Computed values

Zr2HfNbSe8 [C2/m] by r2SCAN+rVV10 => average distance d_avg from Nb to the 6 nearest atoms 2.623 Å, average distance d_avg from Hf to the 6 nearest atoms 2.662 Å
Hf4NbMoC6 [C2/m] by r²SCAN => average distance d_avg from Nb to the 6 nearest atoms 2.250 Å, average distance d_avg from Mo to the 6 nearest atoms 2.242 Å
Zr3TiNb2N6 [C2/m] by r²SCAN => average distance d_avg from Nb to the 6 nearest atoms 2.277 Å, average distance d_avg from Ti to the 6 nearest atoms 2.175 Å
SrNb2O6 [C2/m] by r²SCAN => average distance d_avg from Nb to the 6 nearest atoms 2.027 Å
CaNbSbO6 [Cm] by r²SCAN => average distance d_avg from Nb to the 6 nearest atoms 2.017 Å, average distance d_avg from Sb to the 6 nearest atoms 2.002 Å
LiNb3O8 [C2/c] by r²SCAN => average distance d_avg from Nb to the 6 nearest atoms 2.013 Å
LuNbSe4 [C2/c] by r²SCAN => average distance d_avg from Nb to the 6 nearest atoms 2.598 Å
ordered Ta0.25Nb0.75As [C2] by r²SCAN => average distance d_avg from Nb to the 6 nearest atoms 2.625 Å, average distance d_avg from Ta to the 6 nearest atoms 2.623 Å